Simulation summary

1T-NbS2
functional: PBEsol+DMFT
largest long-lived d-shell local moment in the paramagnetic state: 0.168 μ_B
largest instantaneous d-shell moment m_inst: 1.675 μ_B
quasiparticle mass enhancement 1/Z: 1.120

MnTiBaAs2O (Pmmm)
functional: PBEsol+DMFT
largest long-lived d-shell local moment in the paramagnetic state: 3.772 μ_B
largest instantaneous d-shell moment m_inst: 3.913 μ_B

Ni3Y2P4 (P-4m2)
functional: PBEsol+DMFT
largest long-lived d-shell local moment in the paramagnetic state: 0.041 μ_B
largest instantaneous d-shell moment m_inst: 0.976 μ_B
quasiparticle mass enhancement 1/Z: 1.129

Co5NiTi (P4/mmm), on the lattice of TiNiPt5
functional: PBEsol+DMFT
largest long-lived d-shell local moment in the paramagnetic state: 1.522 μ_B
largest instantaneous d-shell moment m_inst: 1.844 μ_B
quasiparticle mass enhancement 1/Z: 7.168